Relaxed structures from a DFT study of the gas-phase oxidative addition Ir(Me-amd)(CO)2 + CH3CH2I → Ir(Me-amd)(C2H5)I(CO)2; Me-amd: N,N'-dimethylacetamidinate

They can include metastable forms and fragments. Learned potentials proposed many of the starting structures.

A free molecule (8 C, 14 H, 1 I, 1 Ir, 2 N and 2 O atoms, singlet), relaxed in ωB97X-D3(BJ):
28
pbc="F F F"
Ir 0.078 -0.334 1.065
C -0.499 1.687 0.918
H 0.407 2.245 0.632
H -1.184 1.739 0.058
C -1.135 2.32 2.151
H -0.474 2.268 3.033
H -2.085 1.831 2.424
H -1.361 3.387 1.979
C -1.987 -1.432 -1.159
H -1.876 -2.484 -0.841
H -2.895 -1.021 -0.69
H -2.133 -1.412 -2.25
N -0.843 -0.651 -0.761
C 0.273 -0.475 -1.457
C 0.477 -0.839 -2.894
H 0.813 -1.887 -2.953
H -0.457 -0.742 -3.462
H 1.241 -0.203 -3.358
N 1.195 0.017 -0.641
C 2.612 0.099 -0.888
H 2.83 0.248 -1.957
H 3.124 -0.819 -0.55
H 3.033 0.954 -0.336
C -1.299 -0.801 2.284
O -2.149 -1.115 2.971
C 1.303 0.058 2.459
O 2.074 0.295 3.26
I 0.917 -2.931 0.962

The reactants' complex (8 C, 14 H, 1 I, 1 Ir, 2 N and 2 O atoms, singlet), relaxed in ωB97X-D3(BJ):
28
pbc="F F F"
Ir -1.166 1.003 -0.987
C -2.465 -1.14 1.166
H -3.156 -0.535 1.783
H -2.065 -1.954 1.794
H -3.053 -1.602 0.361
N -1.407 -0.349 0.583
C -0.387 0.159 1.273
C -0.097 -0.141 2.711
H 0.915 0.178 2.988
H -0.193 -1.218 2.903
H -0.824 0.388 3.349
N 0.292 0.996 0.5
C 1.427 1.78 0.928
H 1.813 2.344 0.067
H 1.169 2.51 1.716
H 2.245 1.136 1.296
C -2.659 0.689 -2.045
O -3.597 0.469 -2.668
C -0.564 2.314 -2.155
O -0.151 3.13 -2.849
C 2.073 -0.699 -2.086
H 3.089 -1.034 -2.345
H 2.147 0.221 -1.489
H 1.536 -0.453 -3.018
C 1.305 -1.769 -1.335
H 1.24 -2.712 -1.892
H 0.296 -1.437 -1.062
I 2.238 -2.274 0.514
